Simulation summary

TaFeCo₂ (#123) was studied in r²SCAN, where its magnetic moment on the tantalum atom equals -0.35 μ_B, its magnetic moment on the iron atom equals 2.34 μ_B and its magnetic moment on the cobalt atom equals 0.66 μ_B.
K₁₀O₃I₄ (#139) was studied in r2SCAN + spin-orbit coupling, where its r²SCAN bandgap including SOC equals 1.71 eV.
La₂Rh₆P (#225) was studied in r²SCAN, where its real part ε_1 of the complex permittivity for 633 nm light equals -0.10 and its imaginary part of the dielectric function at 633 nm equals 20.
Pd₃Au₃Al (#65) was studied in r²SCAN, where its intensity reflection coefficient at 450 nm equals 51 %, its intensity reflection coefficient at 550 nm equals 56 %, its intensity reflection coefficient at 633 nm equals 59 % and its intensity reflection coefficient at 650 nm equals 59 %.
Within r²SCAN, La2NiIrGe4 (Amm2) is found to have a La 5d electron count per atom (filled states) of 2.2, an occupied La 5d band center relative to the Fermi level of -2.66 eV, a La 4f electron count per atom (filled states) of 0.2, an occupied La 4f band center relative to the Fermi level of -1.81 eV, a Ni 3d electron count per atom (filled states) of 8.8 and an occupied Ni 3d band center relative to the Fermi level of -2.12 eV.
Sr₂UNpO₆ (#14) was studied in r2SCAN+U, where its E_hull equals 15 meV atom⁻¹ and its density equals 7.73 g/cm3.
Within r²SCAN, Hf₂CrSi₂ (#12) is found to have a N(E_F) including spin-orbit coupling of 0.41 per eV per atom and a cohesive energy with SOC of 5.62 eV/atom.
TlCu₂O₂ (#74) was studied in r2SCAN+U, where its E_hull equals 0.0 meV atom⁻¹, its density equals 8.01 g/cm3 and its energy of formation including the spin-orbit interaction equals -0.694 eV/atom.
Within r²SCAN, Sr₂AuZnSn₂ (#187) is found to have a C_abs/V of a small sphere in water (400–700 nm) of 23 μm²/μm³ and a C_abs/V of a small sphere in water (700–1350 nm) of 5.9 μm²/μm³.
Ni₉RuAl₂ (#123) was studied in r²SCAN (remark: metallic, and in good metals electrons carry most of the heat), where its bulk/shear modulus ratio equals 2.06, its speed of longitudinal sound waves equals 6.30 km s⁻¹, its transverse sound velocity equals 3.42 km s⁻¹, its Debye-averaged speed of sound equals 3.82 km s⁻¹, its Debye temperature equals 508 K and its minimum phonon thermal conductivity equals 1.5 W/(m K).
Within r²SCAN, Ti₂Nb₈Mo (#12) is found to have a Ti 3d electron count per atom (filled states) of 2.8, an occupied Ti 3d band center relative to the Fermi level of -1.24 eV, a Nb 4d electron count per atom (filled states) of 4.3, an occupied Nb 4d band center relative to the Fermi level of -1.72 eV, a Mo 4d electron count per atom (filled states) of 5.3 and an occupied Mo 4d band center relative to the Fermi level of -1.94 eV.
Within r2SCAN+rVV10, C32H28MnO10 (P-1) is found to have a Mn 3d electron count per atom (filled states) of 5.2, a Mn 3d-band center vs. VBM (occupied states) of -1.72 eV, a H 1s electron count per atom (filled states) of 0.6, a H 1s-band center vs. VBM (occupied states) of -7.07 eV, a C 2p electron count per atom (filled states) of 2.6 and a C 2p-band center vs. VBM (occupied states) of -6.18 eV.
BaSr6Ca8 (R-3) was studied in r²SCAN, where its principal EFG component V_zz at the Ba site equals 1.64 ×10²¹ V/m², its barium electric field gradient (EFG) asymmetry parameter equals 0.00, its Ba NQCC (absolute value) equals 9.37 MHz, its highest NQR transition frequency for Ba equals 4.69 MHz, its principal EFG component V_zz at the Sr site equals -0.80 ×10²¹ V/m² and its strontium electric field gradient (EFG) asymmetry parameter equals 0.16.
Ca3AgGa3 (C2/m) was studied in r²SCAN, where its Ca 3d partial density of states at the Fermi level per eV per Ca atom equals 0.51, its Ag 4d partial density of states at the Fermi level per eV per Ag atom equals 0.079, its Ga 4s partial density of states at the Fermi level per eV per Ga atom equals 0.035 and its Ga 4p partial density of states at the Fermi level per eV per Ga atom equals 0.93.
Ba₄Ta₂O₉ (#15) was studied in r²SCAN, where its hole eff. mass (2° from bc-plane normal) equals 2.3 m0, its hole effective mass along the b axis equals 3.0 m0 and its hole effective mass at 2° from the c axis equals 12 m0.
Ba₃Fe₂AlO₉ (#164) was studied in r2SCAN+U, where its magnetization equals 0.56 T and its spin polarization at the Fermi level equals -45 %.
Within r²SCAN, TiGaAl₂ (#139) is found to have a formation enthalpy of -0.44 eV/atom.
Within r²SCAN, Sr₂PtSbO₆ (#12) is found to have a principal EFG component V_zz at the Sr site of -6.81 ×10²¹ V/m², a strontium electric field gradient (EFG) asymmetry parameter of 0.56, a Sr NQCC (absolute value) of 50.2 MHz, a highest NQR transition frequency for Sr of 8.16 MHz, a principal EFG component V_zz at the Sb site of -19.2 ×10²¹ V/m² and an antimony electric field gradient (EFG) asymmetry parameter of 0.02.
Pd6ZnAs (P4/mmm) was studied in r²SCAN, where its C_abs/V of a small sphere in water (400–700 nm) equals 11 μm²/μm³ and its C_abs/V of a small sphere in water (700–1350 nm) equals 3.1 μm²/μm³.
Hf2ZrPd9 (P4/mmm) was studied in r²SCAN, where its real part ε_1 of the complex permittivity for 633 nm light equals 33 and its imaginary part of the dielectric function at 633 nm equals 30.
CaMg9Pd3 (C2/m) was studied in r²SCAN, where its Pd 4d electron count per atom (filled states) equals 9.7 and its occupied Pd 4d band center relative to the Fermi level equals -3.13 eV.
BaSrZnF₆ (#163) was studied in r²SCAN, where its conduction-band density-of-states effective mass equals 0.54 m0, its conduction band effective density of states N_c at room temperature equals 1e+19 cm^-3, its gap to the next-higher conduction band equals 1.27 eV, its hole mass equals 9.0 m0, its hole DOS mass m_dh equals 18 m0 and its valence band effective density of states N_v at room temperature equals 1.9e+21 cm^-3.
EuPt4In (F-43m) was studied in r²SCAN, where its principal EFG component V_zz at the Eu site equals 0.00 ×10²¹ V/m² and its principal EFG component V_zz at the In site equals 0.00 ×10²¹ V/m².
Within r2SCAN+rVV10, Y4BiAsTe2 (P2/m) is found to have an imaginary part of the interband dielectric function at 0.5 eV of 11, an imaginary part of the interband dielectric function at 0.75 eV of 6.3, an imaginary part of the interband dielectric function at 1 eV of 7.1, an imaginary part of the interband dielectric function at 1.25 eV of 4.3, an imaginary part of the interband dielectric function at 1.5 eV of 3.4 and an imaginary part of the interband dielectric function at 2 eV of 4.9.
Heusler Pd2HfAl (Fm-3m) was studied in r²SCAN, where its intensity reflection coefficient at 450 nm equals 37 %, its intensity reflection coefficient at 550 nm equals 32 %, its intensity reflection coefficient at 633 nm equals 51 % and its intensity reflection coefficient at 650 nm equals 56 %.
Fr₂Te (#225) was studied in r2SCAN+rVV10, where its energy offset between the first and second valence bands equals 0.00 eV.
K₃Ce₂YS₆ (#12) was studied in r2SCAN+rVV10, where its average electron effective mass equals 1.30 m0.
SrSn₈ (#139) was studied in r²SCAN, where its theoretical band gap equals 0.00 eV.
TlMnInBr₄ (#11) was studied in HSE06, where its theoretical smallest valence-to-conduction band separation at the same k-point equals 3.71 eV and its theoretical electronic band gap E_g with SOC included equals 3.36 eV.
Within r2SCAN+rVV10, RuOF2 (Pca21) is found to have an avg. spin mag. moment per Ru (own + induced) of 2 μ_B.
Within r²SCAN, Sc3MgO (Cm) is found to have a shear modulus of 45.4 GPa, a Young's modulus E of 113 GPa, a Poisson's ratio ν of 0.25, a density of 3.14 g/cm3, a hydrostatic bulk modulus of 73.6 GPa and a universal anisotropy factor A_U of 1.6.
PbZrCl₆ (#12) was studied in r2SCAN+rVV10, where its electron effective mass along an axis tilted 4 degrees from [101] equals 0.91 m0, its electron effective mass along an axis tilted 6 degrees from [10−1] equals 4.8 m0 and its electron mass parallel to the b-axis equals 12 m0.